First-principles data

Compound, Space group, Theory, Result
AlAsGa3P2Sb, No. 1, PET-OMat-S (machine-learned potential), shear modulus (Hill average) 38.58 GPa; Young's modulus (Hill average) 95.89 GPa; highest zone-centre vibration of the computed cell 390.6 cm⁻¹; energy of mixing from Ga3AlP2Sb2 and Ga3AlP2As2 in the Pm structure 10.71 meV/atom; Poisson's ratio (Hill average) 0.243; Vickers hardness (empirical estimate) 5.825 GPa
Mg-Y-Au-Zn compound Mg2Y3Au3Zn, No. 38, PET-OMat-S (machine-learned potential), shear modulus (Hill average) 22.69 GPa; Young's modulus (Hill average) 61.44 GPa; Poisson's ratio (Hill average) 0.354; longitudinal speed of sound in a polycrystal 3.534 km/s; transverse speed of sound in a polycrystal 1.681 km/s; elastic Debye temperature 199.9 K
InGaAl2O6, C2/c, MACE-MPA-0+D3(BJ) (machine-learned potential), shear modulus (Hill average) 60.23 GPa; Young's modulus (Hill average) 153.3 GPa; Poisson's ratio (Hill average) 0.273; longitudinal speed of sound in a polycrystal 6.392 km/s; transverse speed of sound in a polycrystal 3.575 km/s; elastic Debye temperature 520.6 K
Ca2LaInSe3S, Pm, r²SCAN, shear modulus (Hill average) 23.80 GPa; Young's modulus (Hill average) 61.14 GPa; energy of mixing from Ca2LaInSe4 and Ca2LaInS4 in the P2/m structure 2.092 meV/atom; Poisson's ratio (Hill average) 0.284; longitudinal speed of sound in a polycrystal 4.191 km/s; transverse speed of sound in a polycrystal 2.301 km/s